First-principles data

Task: estimate the r2SCAN result for TaCr3S8 (R-3m) (spins up-up-down).
Answer: net magnetic moment μ 0.2 μ_B/atom

Q: What does MS2 give for a freestanding sheet of CoI$_2$?
A: The net magnetic moment μ is 1.0 μ_B/atom.

Task: estimate the PBEsol result for MnFe$_5$Ni (R3m, No. 160) (remark: doubtful).
Answer: net magnetic moment μ 0.3 μ_B/atom

Q: What does MGGAC give for half-Heusler VCoSb (↑↑↓↓)?
A: The net magnetic moment μ is 0.0 μ_B/atom.
In the lab, VCoSb (C1b, F-43m) shows a saturation moment per atom of 0.06 μB (annealed at 850 C, weak itinerant ferromagnet, static magnetization).

Q: What does PBEsol give for UCuSn (P6$_3$/mmc, No. 194) (ε$_{biax}$ = +3% in the (0001) plane, all other strains zero)?
A: The net magnetic moment μ is 0.9 μ_B/atom.

Q: What does HLE17 give for MgLa$_2$MnO$_6$ (R-3, No. 148)?
A: The net magnetic moment μ is 0.3 μ_B/atom.

Q: What does vdW-DF2 give for CrFe$_3$PtNi (Pm, No. 6) (remark: doubtful)?
A: The net magnetic moment μ is 0.9 μ_B/atom.

Q: What does PBEsol give for GdH3 (P63/mmc) (-2% biaxial strain in the (0001) plane)?
A: The net magnetic moment μ is 1.7 μ_B/atom.

Q: What does WC give for defect chalcopyrite MnGa$_2$Se$_4$?
A: The net magnetic moment μ is 0.7 μ_B/atom.

Q: What does HISS give for Ta$_2$WFe (P4/mmm, No. 123) (ferromagnetic order)?
A: The net magnetic moment μ is 0.2 μ_B/atom.

Task: estimate the HSE06 result for TiZnSn (P6$_3$/mmc, No. 194).
Answer: net magnetic moment μ 0.4 μ_B/atom

Task: estimate the SCAN+rVV10 result for Rh$_4$NiCu (P3m1, No. 156).
Answer: net magnetic moment μ 0.4 μ_B/atom